* LaHg2 in P6/mmm, no spin: r2SCAN bulk modulus B 55 GPa
* TlBaInThTe5 in Cmc21: r2SCAN+rVV10 bulk modulus B 26 GPa
* Tl$_{4}$HgTeSe$_{2}$ in #72: r2SCAN+rVV10 bulk modulus B 27 GPa
* NbCo3B2 in P6/mmm: r2SCAN bulk modulus B 292 GPa